Calculated properties

PBE predicts that hexagonal LiZnSb has a V/N of 20.7 A^3/atom.
PBE predicts that Lu3Ir7B2 (R-3m, no. 166) has a ΔH_f of -0.71 eV per atom.
r²SCAN gives MnNi3C (Pm-3m, no. 221) a maximum atomic magnetic moment μ_max of 4.17 Bohr magnetons, a μ_0M of 1.24 T, an abs((N_↑ − N_↓)/(N_↑ + N_↓)) at E_F of 76 % and a magnetic energy difference ΔE = E_other − E_FM (lowest-energy other order) of 79 meV per magnetic atom.
r²SCAN gives SrGa2Te4 (I422, no. 97) a magnetic moment per atom of 0.00 μB per atom.